DFT results

Ti6AuAs2 (P-62m), (10-10) surface, 6.1 Å film | r2SCAN | γ_surf 1.97 J m-2
(110)-oriented tetragonal Ag4Cu surface (P4/mmm), 4.0 Å thick film | r2SCAN+D3(BJ) | γ_surf 1.41 J m-2
(100)-oriented tetragonal PdPtGe surface (P4/nmm), 7.7 Å thick film | MS-B86bl (remark: doubtful: it includes the strain energy of another functional's geometry) | γ_surf 1.35 J m-2
(110)-oriented tetragonal FeCoNi3 surface (I4mm), 6.9 Å thick film | PET-OMat-S (machine-learned potential) | γ_surf 2.46 J m-2
(110)-oriented monoclinic Pd2AuSn4 surface (C2/m), 7.5 Å thick film | r2SCAN | γ_surf 0.69 J m-2
(110)-oriented monoclinic Sr2Sn3O8 surface (C2/m), 16.7 Å thick film | HSE06 | γ_surf 1.02 J m-2
(11-20)-oriented rhombohedral CdZn4S2Se3 surface (R3m), 7.9 Å thick film | mBEEF (remark: doubtful: it includes the strain energy of another functional's geometry) | γ_surf 0.34 J m-2
(100)-oriented tetragonal Hf2Zn2Ga surface (P4/mbm), 12.8 Å thick film | SevenNet-l3i5 (machine-learned potential) | γ_surf 1.28 J m-2
Co2PtNi (I4/mmm), (100) surface, 3.6 Å film | HSE12s (remark: doubtful: it includes the strain energy of another functional's geometry) | γ_surf 1.45 J m-2
SrScHfPt2 (I-4m2), (100) surface, 6.8 Å film | r2SCAN | γ_surf 1.37 J m-2
(110)-oriented monoclinic In5S7 surface (C2/m), 10.8 Å thick film | HSE06 (remark: doubtful: it includes the strain energy of another functional's geometry) | γ_surf 0.30 J m-2
(11-20)-oriented rhombohedral TiNb3CN3 surface (R3m), 4.6 Å thick film | PET-MAD-S 1.6 (machine-learned potential) | γ_surf 2.89 J m-2
(11-20)-oriented rhombohedral Li2HCl surface (R-3m), 5.0 Å thick film | r2SCAN | γ_surf 0.43 J m-2
(11-20)-oriented trigonal NbW2AlN4 surface (P3m1), 7.5 Å thick film | r2SCAN+SOC (remark: doubtful: it includes the strain energy of another functional's geometry) | γ_surf 1.41 J m-2
(10-10)-oriented rhombohedral AuAlS2 surface (R-3m), 10.2 Å thick film | PET-OMat-S+D3(BJ) (machine-learned potential) | γ_surf 1.23 J m-2
(110)-oriented tetragonal Fe5PtPdNi3 surface (P4mm), 3.7 Å thick film | HSE06 (remark: doubtful: it includes the strain energy of another functional's geometry) | γ_surf 1.91 J m-2
BaRh2GeP (I4mm), (100) surface, 6.0 Å film | PBEsol | γ_surf 1.36 J m-2
(10-11)-oriented rhombohedral HfTi6Sn4 surface (R-3m), 14.3 Å thick film | HSE06 (remark: doubtful: it includes the strain energy of another functional's geometry) | γ_surf 1.75 J m-2
(100)-oriented orthorhombic Sr2Au2Al surface (Fdd2), 5.4 Å thick film | HSEsol (remark: doubtful: it includes the strain energy of another functional's geometry) | γ_surf 0.79 J m-2
(0001)-oriented trigonal SnNi2Se3 surface (P-3m1), 5.1 Å thick film | PBEsol | γ_surf 0.37 J m-2
(110)-oriented cubic BaZn surface (Pm-3m), 5.6 Å thick film | vdW-DF3-opt1 (remark: doubtful: it includes the strain energy of another functional's geometry) | γ_surf 0.56 J m-2
(110)-oriented tetragonal NiSe surface (P42/mnm), 9.1 Å thick film | PBEsol | γ_surf 1.29 J m-2
(11-20)-oriented trigonal TaVN surface (P3m1), 4.5 Å thick film | PBEsol | γ_surf 3.08 J m-2
AuCoS2 (R-3m), (10-10) surface, 4.8 Å film | PBEsol (remark: doubtful) | γ_surf 0.95 J m-2
(10-10)-oriented hexagonal BaAu5 surface (P6/mmm), 16.0 Å thick film | SevenNet-l3i5 (machine-learned potential) | γ_surf 0.60 J m-2
(10-10)-oriented trigonal Pt3SeTe5 surface (P31m), 6.0 Å thick film | PET-OMAD-S (machine-learned potential) | γ_surf 0.85 J m-2
(001)-oriented monoclinic Ba2Cu4Zn5 surface (C2/m), 6.2 Å thick film | r2SCAN | γ_surf 0.76 J m-2
(110)-oriented cubic NbNiSn surface (F-43m), 12.6 Å thick film | mBEEF (remark: doubtful: it includes the strain energy of another functional's geometry) | γ_surf 1.48 J m-2
(110)-oriented monoclinic SrAuBiSe3 surface (P21/m), 10.8 Å thick film | r2SCAN | γ_surf 0.59 J m-2
ScCu4P2 (R-3m), (11-20) surface, 5.9 Å film | LDA (remark: doubtful: it includes the strain energy of another functional's geometry) | γ_surf 1.75 J m-2
CaIr2B2 (Fddd), (010) surface, 4.6 Å film | PBEsol | γ_surf 2.01 J m-2
(100)-oriented orthorhombic WRh surface (Pmma), 13.2 Å thick film | PBEsol | γ_surf 2.79 J m-2